| formula | symmetry | method | mean electron effective mass [electron masses] |
|---|---|---|---|
| PbRb4S12U3 | Im-3m | r2SCAN+rVV10 | 4.60 |